RPBE//r²SCAN+rVV10 predicts that the etch step (*O)3SiF + HF(g) → (*O)2SiF2 + *OH (HF breaking the Si-O back bond) on a-SiO₂ surface, OH coverage 4.1 nm⁻² (starting geometry around one Si atom: Si-F bond of 1.59 Å, Si-O bonds of 1.60, 1.63 and 1.63 Å, in a cell of 1.45 nm²) (remark: not checked against measurements; one patch of a glass that a learned potential made; one site of one small amorphous model; the reference surface relaxed to a lower form; the surface is metastable, as it has a lower form) has an adsorption energy E_ads prior to reaction, with negative values for exothermic adsorption of -0.37 eV, a reaction energy referenced to the separated reactants of -0.79 eV and a reaction energy from the separated reactants to the product, at the best site found of -1.30 eV. rev-vdW-DF2//r²SCAN+rVV10 predicts that the reaction BH3(g) + H* → BH2* + H2(g) (exchange with a surface group; the two bonds swap partners) at a surface Si atom on Si(001)-2x1:H containing one P atom in the subsurface position right below the reaction site (2.36 nm² surface cell) (remark: not checked against measurements) has an E_ads of the unreacted molecule (negative = bound) of -0.83 eV and an energy change on going from the separated reactants to the separated products of -0.32 eV. r²SCAN+rVV10 gives the reaction AsH3(g) → AsH2* + H* (dissociative adsorption) at two neighbouring top atoms (bare Si and bare Si) on otherwise hydrogen-terminated Si(111) surface (1.15 nm² surface cell) (remark: not checked against measurements) an E_ads of the unreacted molecule (negative = bound) of -0.73 eV and an energy of reaction, from isolated reactants to product of -2.76 eV. r²SCAN+rVV10 predicts that the reaction CH3Cl(g) → CH3* + Cl* (dissociative adsorption) at two neighbouring top atoms (bare C and bare C) on otherwise H-covered 4H-SiC(0001̄) (0.98 nm² surface cell) (remark: not checked against measurements) has an E_ads of the unreacted molecule (negative = bound) of -0.28 eV and an energy of reaction, from isolated reactants to product of -3.48 eV.